Computed values

With r2SCAN+rVV10, we obtain for tricarbonyl(trimethylenemethane)ruthenium adsorbed on a full inhibitor layer of octylphosphonic acid (bound by OctPO3H2 → PC8H18O3* + ½ H2; 5.7 per nm²), less one molecule per cell, on clean Ru(0001) (1.57 nm² of surface per supercell) (remark: the reference layer relaxed to a lower form) a shortest distance from the molecule's H to an inhibitor's H of 2.08 Å, a height of the precursor's Ru above the undisturbed layer's top heavy atom of 0.1 Å and a net Bader charge of the adsorbed molecule of -0.01 e.
With r2SCAN+rVV10, we obtain for tris(methylcyclopentadienyl)yttrium adsorbed on a full inhibitor layer of aniline (bound by aniline → C6H6N* + ½ H2; 4.5 per nm²), less one molecule per cell, on bare TiN(100) (1.78 nm² cell) a shortest distance from the molecule's H to an inhibitor's H of 2.16 Å, a height of the precursor's Y above the undisturbed layer's top heavy atom of 2.6 Å and a net Bader charge of the adsorbed molecule of -0.01 e.
With r2SCAN+rVV10, we obtain for tricarbonyl(trimethylenemethane)ruthenium adsorbed on a full inhibitor layer of (dimethylamino)trimethylsilane (bound by SiMe3(NMe2) → SiC5H14N* + ½ H2; 2.0 per nm²) on clean Cu(100) (1.01 nm² of surface per supercell) a shortest distance from the molecule's H to an inhibitor's H of 2.14 Å, a height of the precursor's Ru above the undisturbed layer's top heavy atom of 1.4 Å and a net Bader charge of the adsorbed molecule of -0.04 e.
With r2SCAN+rVV10, we obtain for isopropoxodimethylaluminium adsorbed on a full inhibitor layer of butanethiol (bound by BuSH → C4H9S* + ½ H2; 6.1 per nm²) on clean W(110) (1.48 nm² of surface per supercell) a shortest distance from the molecule's H to an inhibitor's H of 2.27 Å, a height of the precursor's Al above the undisturbed layer's top heavy atom of 3.0 Å and a net Bader charge of the adsorbed molecule of 0.00 e.
Calculations on tricarbonyl(trimethylenemethane)ruthenium adsorbed on a full inhibitor layer of (dimethylamino)dimethyl(octyl)silane (bound by SiMe2(nOct)(NMe2) + H* → SiC10H23* + C2H7N; 2.8 per nm²), less one molecule per cell, on amorphous SiO$_{2}$ film surface with an areal OH density of 4.1/nm² (1.45 nm² of surface per supercell) with r2SCAN+rVV10 (remark: one patch of a glass that a learned potential made; the reference layer relaxed to a lower form; the slab has a lower form) yield a shortest distance from the molecule's H to an inhibitor's H of 2.24 Å, a height of the precursor's Ru above the undisturbed layer's top heavy atom of -2.4 Å and a net Bader charge of the adsorbed molecule of -0.02 e.